First-principles data

Au(110) [Fm3̄m] with a HfO₂(110) [Pca2₁] overlayer / r²SCAN+rVV10 (remark: this method missed its lab check) / film material's bulk k-value (static, out-of-plane): 20.6 / bulk electronic dielectric constant of the film material normal to the interface: 4.78
TiS/6H-SiC(0001̄) / r²SCAN with HSE06 band edges (remark: this method failed its lab check) / electron injection barrier: 0.59 eV / hole injection barrier: 2.32 eV
P_Si substitutional defect at the interface of beta-Si₃N₄ on Si(111), at a coverage of 1.95 × 10¹⁴ atoms cm⁻² / DFT-r2SCAN (remark: another sort of site lies lower; a nearly equal site gives another shift; energies inside the insulator are largely the cost of charging the slab; an idealized interface; this method failed its lab check) / total energy with the impurity replacing Si in the interior of Si minus that with it at the main interface site: 0.19 eV / energy at the substitutional site in the sixth Si atomic layer relative to the main interface site: 0.17 eV / solute energy relative to the main interface site (Si site, third atomic layer on the Si side): 0.00 eV / site energy w.r.t. the main interface site (substitutional, 1st Si atomic layer): 0.66 eV / dopant energy on the Si lattice site in the second Si atomic layer from the interface, relative to the primary interface site: 0.07 eV / energy of the dopant on an interfacial N site with respect to the main interface site: -0.46 eV
GeS(100) [Pnma] with a Sb(0001) [R3̄m] overlayer / r²SCAN+rVV10 / shortest interatomic distance across the interface: 3.37 Å / interface dipole potential step ΔV: -0.05 eV